Computed values

formula & theory & remark & ΔE_rxn (species adsorbed separately) [eV] \\
\hline
cyclo[CH(SiCl3)CHCHCHCH]* → cyclo[CH(SiCl2)CHCHCHCH]* + Cl* on the Si-terminated (10-12) surface of NbSi2 & optB88-vdW//rev-vdW-DF2 & not checked against measurements & -0.82 \\